DFT results

Compound; Symmetry; System; Method; Result
barium nickel tungstate (Ba2NiWO6); Fm-3m; -; PBEsol; formation energy -2.41 eV atom⁻¹
Na5LiC6; Imm2; (010) surface, slab thickness = 12.1 Å; HSE06@PBE; calculated lowest direct bandgap 4.664 eV
PbFCl-type zirconium oxysulfide; -; Se-on-S substitution, 1/8 substitution; r2SCAN; substitution energy 0.62 eV
PdPtSTe; R3m; freestanding sheet, 4-layer slab; optB88-vdW; cleavage energy Ecl 0.68 J/m^2
HfW2TiO8; Cmmm; -; PBEsol; minimum optical phonon frequency ω_min at the Γ point (imaginary modes negative) -200.0 cm-1
BiInSb4Te9; Cm; -; PBE+D3(BJ); formation energy -0.16 eV atom⁻¹
Pb3S2Se; P-1; -; r2SCAN; "lattice constant a 4.273 angstrom; unit-cell parameter b 8.545 angstrom; unit-cell parameter c 9.554 angstrom"
ZrGeSi; F222; (110) surface, slab thickness = 6.6 Å; PBEsol; work function φ 3.93 eV